| crystal | space group | theory | largest atom-resolved magnetic moment [μB] | saturation magnetization [T] | magnitude of the spin polarisation of the Fermi-level density of states [%] | energy gain of the FM state over the most stable alternative spin configuration [meV per magnetic atom] |
|---|---|---|---|---|---|---|
| Rh2InPb | Fm-3m, no. 225 | r2SCAN meta-GGA | 0.32 | 0.11 | 20 | 6 |